{"compound": "Cu₂ZnSiS₂Se₂", "space_group": "#42", "method": "MACE-MPA-0 (machine-learned potential)", "bulk elastic modulus [GPa]": 68}
{"compound": "TiCu₂Zn", "space_group": "#216", "method": "r2SCAN meta-GGA", "average volume per atom [Å3/atom]": 13.1}
{"compound": "MnFe₃", "space_group": "#194", "method": "PBEsol+SOC", "calculated bandgap [eV]": 0.00}
{"compound": "Mo₆IrPt", "space_group": "#200", "method": "PET-OMAD-S (machine-learned potential)", "bulk elastic modulus [GPa]": 274}